Computed values

1. barium fluorozirconate [R-3, No. 148]: DFT (r2SCAN) crystal density 4.78 g/cm^3, crystal binding energy relative to isolated atoms 5.76 eV/atom
2. LuSF [R-3m, No. 166]: hybrid DFT (HSE06) E_f -3.11 eV/atom